According to DFT-PBEsol, tetragonal TaCr7 (No. 139) has a volume of 12.0 Å³/atom.

According to r2SCAN+D3(BJ)-ATM, monoclinic ZnCd2C3N6 (No. 12) has a volume of 12.2 Å³/atom.